Simulation summary

| Crystal | Symmetry | Case | Theory | Remark | Result |
|---|---|---|---|---|---|
| Ta5Al | C2/m | at 3 GPa | HSE06 | - | density of states within about 0.2 eV of the Fermi level 0.551 states/eV per atom |
| MoPt2 | Immm, #71 | -2% (010) biaxial strain | HSE06 | - | density of states within about 0.2 eV of the Fermi level 0.474 states/eV per atom; mean Fermi velocity 6.779 10⁵ m/s; energy relative to the unstrained cell 17.93 meV/atom; mean in-plane stress, positive in tension -10.34 GPa |
| ordered BaMg0.75Zn0.25 | P4/mmm, #123 | -1.2% (001) biaxial strain | r2SCAN+SOC | - | density of states within about 0.2 eV of the Fermi level 0.811 states/eV per atom; energy relative to the unstrained cell 0.758 meV/atom; mean in-plane stress, positive in tension -0.283 GPa |
| CdPtSn | F-43m, #216 | - | HSE06 | - | density of states within about 0.2 eV of the Fermi level 0.343 states/eV per atom; mean Fermi velocity 12.46 10⁵ m/s; shear modulus (Hill average) 26.82 GPa; Young's modulus (Hill average) 74.17 GPa; elastic constant C11 138.9 GPa; elastic constant C12 88.91 GPa |
| Ta3Ti4 | I4/mmm, #139 | - | HSE06 | doubtful: it relaxed to a cell whose proportions differ from the given one's by over 8% | density of states within about 0.2 eV of the Fermi level 1.347 states/eV per atom |
| HoFe3Au2 | P6/mmm, #191 | lattice parameters set to HoFe3Cu2 values | PBEsol | - | density of states within about 0.2 eV of the Fermi level 1.909 states/eV per atom; spin polarisation near the Fermi level -65.92 %; largest spin moment on one atom 3.620 μB |
| Au8Al | C2/m, #12 | - | LDA | doubtful | density of states within about 0.2 eV of the Fermi level 0.332 states/eV per atom |
| IrCo3 | Imm2, #44 | - | r2SCAN | - | density of states within about 0.2 eV of the Fermi level 0.841 states/eV per atom; mean Fermi velocity 3.272 10⁵ m/s; spin polarisation near the Fermi level -39.77 %; largest spin moment on one atom 1.948 μB; orbital moment of the most magnetic element 0.098 μB |